Compound	Space group	System	Functional	Remark	Result
α-cristobalite SiO2(101) surface with 4.9 single silanol groups per nm²	-	O atom (in C4H12NO3Si; bonded to O and Si) of the adsorbed product of the step O-SiMe2(NMe2)* + O3 → O-SiMe(NMe2)(OOOMe)* (earlier: SiMe2(NMe2)2 binds at O-H and loses NMe2 as HNMe2), coverage 0.61 per nm²	PBEsol ΔSCF on r2SCAN+rVV10 geometries	its lab check passed, but had no case like this; the product may have lower forms; less sure, as electrons probably drifted into a level that the hole pulls down	O 1s binding energy (referenced to the vacuum level of the adsorbate-free surface, calibrated to one measured line) 537.76 eV; XPS chemical shift of O 1s from the substrate component -0.18 eV
product complex of the gas-phase ligand exchange ReCl5 + SiH3N(CH3)2 → Re(N(CH3)2)Cl4 + SiH3Cl	-	triplet	PW6B95-D3(BJ)//ωB97X-D3(BJ)	not checked against measurements; strong spin-orbit coupling is left out	H − H(separated reactants) at 298 K -120.9 kJ/mol
gas-phase protolysis MoH(CH3O)Cp2 + CH3OH → Mo(CH3O)2Cp2 + H2	-	-	r2SCAN-D4//ωB97X-D3(BJ)	the same calculation in ωB97M-V missed its lab check on activation energies	enthalpy barrier at 298 K with respect to the free reactants on the singlet potential energy surface 169.7 kJ/mol
rupture of the Si–N linkage of SiF3–N(SiH3)2 (a molecular model of silicon nitride) on reaction with the F⁻ ion in water	-	6 further explicit waters, etchant at 1 mol/L, associative path	ωB97M-V/C-PCM//B3LYP-D4	this method missed its lab check	reactant-complex free energy at 25 °C, referenced to the free reactants 25.6 kJ/mol; ΔG of the first intermediate (adduct) vs. separated reactants at 25 °C -33.4 kJ/mol; G_rel(TS2) at 25 °C (Si–O bond making, isolated reactants = 0) -13.1 kJ/mol; free energy of intermediate 2 (an adduct) with respect to the isolated reactants at 25 °C -27.6 kJ/mol; Gibbs energy ΔG of transition state 3 (involving 2 hydrogen transfers) at 25 °C referenced to the reactants at infinite separation 11.1 kJ/mol; Int3 adduct free energy vs. free reactants (25 °C) -38.9 kJ/mol
Ni at the Cu(111)/α-quartz SiO2(0001) coincidence interface with O-terminated SiO2	-	one solute atom per 0.66 nm², matched at 4:1 surface cells, rotated by 0°, SiO2 strained by 2.8% and 2.8%	RPBE	not checked against measurements; an idealized interface, with no sites tried inside the SiO2	impurity segregation energy from substitutional solution in bulk copper, energetically most favourable site (negative if bound) -0.03 eV
Al(N(CH3)2)2(CH3) adsorbed on Al-terminated D023-ZrAl3(110)	-	-	RPBE//rev-vdW-DF2	the same calculation in rev-vdW-DF2 missed its lab check	adsorption energy E_ads (negative = bound) -1.31 eV; formation energy relative to Al(s), CH4(g), NH3(g) and H2(g) 3.61 eV
Sb on Ta's site in amorphous Ru50Ta50	-	mean over sites	r2SCAN	this method missed its lab check; a learned potential made the glass; only 1 site gave a value; sites were chosen for an easy hop of the host's atom	vacancy-assisted diffusion activation energy measured from the Ta self-diffusion value (difference of migration barriers, less the binding to the vacancy) -1.28 eV
gas-phase transition state of RuF5 + SiH3N(CH3)2 -> Ru(N(CH3)2)F4 + SiH3F (ligand exchange)	-	quartet path	ωB97X-D3(BJ)	-	r(Ru–F) for the bond being broken 2.03 Å; Mayer bond order (MBO) of the Ru–F bond being broken 0.41; r(Si–N) for the bond being broken 2.10 Å; Mayer bond order (MBO) of the Si–N bond being broken 0.50; bond-forming Ru···N distance 2.01 Å; MBO of the forming Ru–N bond 0.73
amorphous Ga-Zn oxide (Ga:Zn = 1:1)	-	Ga atom (with a share of the trapped electrons; neighbours O at 1.87, 1.89 and 2.10 Å; nearest metal Ga at 2.55 Å; 1.47 Å from the defect) at an O vacancy (charge 0; the missing O was bonded to 2 Ga and 1 Zn; nearest metals Ga at 1.5 Å, Ga at 1.7 Å, Ga at 3.5 Å, Ga at 3.6 Å and Zn at 3.6 Å)	r2SCAN	such values missed their lab check; a learned potential made the glass; includes a lasting rearrangement of the glass; the sign means little, as η is near 1	NQCC C_Q for Ga-71 33.1 MHz; electric-field-gradient (EFG) asymmetry η 0.88
Ru(0001) with no preadsorbed species	-	band of the bend of CH bonded to two C and Ru (mixed with the C-C stretch of CH bonded to two C and Ru; the 5th highest in wavenumber of 7 such; one mode per cell) at the reacting site after the step RuCp2 → Ru(C5H5)* + C5H5*, 1.0 nm² cell	rev-vdW-DF2	such values missed their lab check in r2SCAN+rVV10; the product may have lower forms	harmonic frequency ω 935 cm-1
α-Al2O3	#167	La_{Al}-Si_{Al}, in its lowest form at each charge	DD-r2SCAN	the pair may not be bound; not checked against measurements	trace of the relaxation volume tensor for q = +2, EF at the VBM 16.2 Å^3; relaxation volume ΔV_rel of the +2 charge state, Fermi energy at the conduction band edge 32.3 Å^3
CH3CH2O on CH2CHCH2-precovered Ir(111) (2.9 CH2CHCH2/nm²)	-	1.03 nm² cell	rev-vdW-DF2	the layer rearranges into a higher form than its reference, and a lower one may exist	q_ads (Bader) -0.42 e; adsorption-induced work function change 0.29 eV; highest harmonic vibrational frequency of the adsorbate 3014 cm-1
Ge4Se3S	#2	Zn_{i}, an ordered alloy	r2SCAN+rVV10	-	nearest-neighbour distance dNN of Zn (neighbour: Se), charge +2 2.40 Å; nearest-neighbour distance dNN of Zn (neighbour: S), charge 0 2.29 Å
AlSb	#216	Cd_Al at the Al core of the 90° Shockley partial dislocation, Burgers vector 1/6⟨112⟩, line along ⟨110⟩, glide plane (111), core structure: glide set, with the double-period reconstruction, one defect per 17.5 Å of line	HSE06 on r2SCAN geometries	the same calculation in r2SCAN missed its lab check in Si; includes the potential of a charged line, which depends on the cell	Eb to the dislocation (Eb > 0 attractive), EF − E_VBM = 0.37 eV 0.95 eV; Eb to the dislocation (Eb > 0 attractive), EF − E_VBM = 1.15 eV 0.08 eV
hexagonal BN	-	N_{B}-N_{B}, at the measured lattice, charge -1, spin 1/2, about C1 symmetry	PBEsol on HSE06 geometries	a lower, rearranged state exists	spin population summed over all B atoms 0.20 electrons; spin population summed over all N atoms 0.80 electrons
Zn_i point defect near the interface of a-HfO2 on a-In3GaZn2O8	-	3.9 Å into the amorphous HfO2 from interface 2, bonded to 5 O at charge +2, Fermi level at the VBM of amorphous In3GaZn2O8, against hcp Zn	r2SCAN	one site in one model; not checked against measurements	formation energy of the defect with charge q = +2 -3.74 eV